First-principles data

According to PBEsol, the (100) surface of Pt4Ni3Ga (I4/mmm) (9.6 Å film) has a γ_surf of 2.24 J m⁻².

According to HSE06, Sr2ScBiO6 (R-3, no. 148) has a formation energy from the elements of -2.52 eV atom⁻¹.